Simulation summary

SiMe2(NMe2)2 adsorbed on fluorinated monoclinic HfO2(001), with 7.6 bridging F per nm², coverage 0.95 per nm², intact by r2SCAN+rVV10 (remark: one of several forms of this termination; the surface is metastable, as it has a lower form) => minimum N-Hf distance between adsorbate N and surface Hf 2.50 Å, maximum change in Si–N bond length upon adsorption 0.128 Å, maximum change in C–N bond length upon adsorption 0.046 Å, maximum change in C–H bond length upon adsorption 0.012 Å
CH2N adsorbed on Hf/N-terminated HfN(100) by rev-vdW-DF2 (remark: the program warned about an electronic state) => nearest surface Hf distance from adsorbate N 2.04 Å, d(C–H) in the adsorbate 1.11 Å, d(C–N) in the adsorbate 1.26 Å